DFT results

| compound | space group | case | method | remark | magnetization M [μB/atom] |
|---|---|---|---|---|---|
| Pb₂MnWO₆ (lead manganese tungstate) | No. 14 | - | r2SCAN meta-GGA | not the ground state | 0.50 |
| Pt₄Co₃Fe₃ | No. 156 | - | r2SCAN meta-GGA | - | 1.54 |
| Pt₂VS₄Te₂ | No. 12 | - | r2SCAN+D3(BJ) | - | 0.16 |
| IrAgCuBr₆ | No. 146 | +1.2% biaxial strain parallel to (0001) | optPBE-vdW | doubtful: the smearing may have much effect on the result | 0.10 |
| Cu₇Co | No. 187 | - | PBEsol+SOC | - | 0.13 |
| V₂NbSe₄Te₂ | No. 156 | cell parameters taken from NbMo₂Se₄Te₂ | r2SCAN+D3(BJ) | - | 0.13 |
| PuCl₃ (plutonium(III) chloride) | No. 194 | - | r2SCAN meta-GGA | - | 1.25 |
| AlCoTi₂ | No. 139 | - | DFT (PBEsol) | - | 0.09 |